Calculated properties

We ran GLLB-SC on CdTe (space group P42/mnm) and found that its hole mass (harmonic mean over directions) is 0.252 m_e. As measured, CdTe (F-43m) has a hole mass of 0.72 m_e.
When trigonal Al2LuYO6 (space group P-3m1, no. 164) (uniaxial strain ∥ [1-100]: +1%) is calculated with revTPSS, the hole mass (harmonic mean over directions) is 1.180 m_e, the energy relative to the unstrained cell is -0.336 meV/atom and the uniaxial stress, positive in tension is 1.774 GPa.
When triclinic C6H12N2PdS4 (space group P-1, no. 2) (at p = 3 GPa) is calculated with EV93, the hole mass (harmonic mean over directions) is 2.521 m_e.
We ran PBEsol on orthorhombic lutetium tantalate (LuTaO4) (space group Cmc21, no. 36) and found that its hole mass (harmonic mean over directions) is 1.846 m_e.
We ran GLLB-SC on orthorhombic Zn2PN3 (space group Cmc21, no. 36) (uniaxial strain ∥ [100]: -2.4%) and found that its hole mass (harmonic mean over directions) is 0.889 m_e.
When cubic double perovskite lead indium niobate is calculated with MS2 (remark: doubtful), the hole mass (harmonic mean over directions) is 1.614 m_e.
When AsOF (space group Cc) is calculated with r²SCAN, the hole mass (harmonic mean over directions) is 1.692 m_e.
We ran HSE06+D3 on triclinic C34H44 (space group P-1, no. 2) (at p = 4.5 GPa) (remark: doubtful) and found that its hole mass (harmonic mean over directions) is 3.471 m_e.